DFT results

[PET-OMAD-S (machine-learned potential)] AsLaP [P21/c, No. 14], (001) slab, 10.1 Å slab: γ_surf = 0.8 J/m²
[r²SCAN] Pd-In compound Pd8In [I4/mmm, No. 139], (110) slab, 17.6 Å slab: γ_surf = 1.7 J/m²
[HSE06] Fe-Co-Ni compound FeCoNi4 [Pmm2, No. 25], (110) slab, 4.0 Å slab (remark: doubtful: it includes the strain energy of another functional's geometry): γ_surf = 1.8 J/m²
[GGA-PBEsol] CaCu2Si [R-3m], (11-20) surface, 8.1 Å film: γ_surf = 1.3 J/m²
[MACE-MPA-0 (machine-learned potential)] Ag-Cu compound Ag5Cu3 [I4mm, No. 107], (100) slab, 9.9 Å slab: γ_surf = 0.9 J/m²
[SevenNet-0 (machine-learned potential)] Co-Ni compound Co4Ni [Immm, No. 71], (001) slab, 6.1 Å slab: γ_surf = 2.2 J/m²
[EAM (force field)] Co-Pd-Ni compound Co2Pd3Ni2 [R3m, No. 160], (11-20) slab, 5.2 Å slab: γ_surf = 1.8 J/m²
[GGA-PBEsol] NbCuSn [Pnma], (010) surface, 3.9 Å film: γ_surf = 1.6 J/m²
[vdW-DF3-opt1] C2Ge3Si3Sn2 [I-4m2, No. 119], (100) slab, 7.5 Å slab (remark: doubtful: it includes the strain energy of another functional's geometry): γ_surf = 1.1 J/m²
[PET-MAD-S 1.6 (machine-learned potential)] Pb2SnS3 (lead tin sulfide) [Pmmn, No. 59], (110) slab, 11.7 Å slab: γ_surf = 0.2 J/m²
[HSE06] Au-Ag compound AuAg [Pmma, No. 51], (100) slab, 11.9 Å slab (remark: doubtful: it includes the strain energy of another functional's geometry): γ_surf = 0.8 J/m²
[LDA] NbRu2Al [P4/mmm], (110) surface, 6.5 Å film (remark: doubtful: it includes the strain energy of another functional's geometry): γ_surf = 2.8 J/m²
[GGA-PBEsol] Cu2ZrTe3 [C2/m], (001) surface, 7.1 Å film: γ_surf = 0.4 J/m²
[r²SCAN] TaV5C6 [C2/m], (010) surface, 8.9 Å film: γ_surf = 3.1 J/m²
[LDA] ZnGeN2 [R3m], (11-20) surface, 9.6 Å film (remark: doubtful: it includes the strain energy of another functional's geometry): γ_surf = 1.4 J/m²
[HSE06] C4Hf5N [C2/m, No. 12], (100) slab, 18.7 Å slab (remark: doubtful: it includes the strain energy of another functional's geometry): γ_surf = 4.4 J/m²
[HSE06] Nb-W-Mo compound NbW2Mo3 [Cmmm, No. 65], (010) slab, 9.5 Å slab (remark: doubtful: it includes the strain energy of another functional's geometry): γ_surf = 4.5 J/m²
[LDA] NaIn2I3 (sodium indium iodide) [Immm, No. 71], (001) slab, 7.2 Å slab: γ_surf = 0.3 J/m²
[BLYP] clinopyroxene CaFeGe2O6, (001) slab, 10.4 Å slab (remark: doubtful: it includes the strain energy of another functional's geometry): γ_surf = 0.7 J/m²
[PET-OMat-S (machine-learned potential)] Y-Zn-Sn compound Y2ZnSn [P21/m, No. 11], (100) slab, 11.2 Å slab: γ_surf = 1.0 J/m²
[HSE06] Y3PSe2 [P-3m1], (11-20) surface, 8.0 Å film (remark: doubtful: it includes the strain energy of another functional's geometry): γ_surf = 1.2 J/m²
[LDA] LaBiO4 (lanthanum bismuth oxide) [C2/c, No. 15], (001) slab, 6.2 Å slab (remark: doubtful: it includes the strain energy of another functional's geometry): γ_surf = 1.1 J/m²
[r²SCAN+D4+SOC] Cd2MgSTe2 [Imm2, No. 44], (010) slab, 19.9 Å slab (remark: doubtful: it includes the strain energy of another functional's geometry): γ_surf = 0.4 J/m²
[r²SCAN] BaAl2S4 (barium aluminum sulfide) [I422, No. 97], (100) slab, 7.7 Å slab: γ_surf = 0.3 J/m²
[r²SCAN] Ti4AlSiC2 [P-6m2], (11-20) surface, 4.5 Å film: γ_surf = 2.5 J/m²
[r²SCAN] Sr4YTe5 (strontium yttrium telluride) [I4/m, No. 87], (110) slab, 21.7 Å slab: γ_surf = 0.5 J/m²
[r²SCAN+rVV10] In2GaAlS6 (indium gallium aluminum sulfide) [C2/c, No. 15], (010) slab, 7.8 Å slab: γ_surf = 0.4 J/m²
[r²SCAN+rVV10] Ni4AgAl5 [P4/mmm], (110) surface, 8.1 Å film: γ_surf = 1.8 J/m²
[GGA-PBEsol] Y-Zr-Ga compound YZr2Ga [Cmcm, No. 63], (110) slab, 8.3 Å slab: γ_surf = 1.7 J/m²
[GGA-PBEsol] Ca2GaSi (calcium gallium silicide) [Amm2, No. 38], (010) slab, 13.2 Å slab: γ_surf = 1.0 J/m²
[HSE06] Fe5Pt [R-3m], (11-20) surface, 7.7 Å film (remark: not the ground state; doubtful: it includes the strain energy of another functional's geometry): γ_surf = 0.1 J/m²
[r²SCAN] Ag-In compound Ag8In [I4/mmm, No. 139], (001) slab, 6.2 Å slab: γ_surf = 0.9 J/m²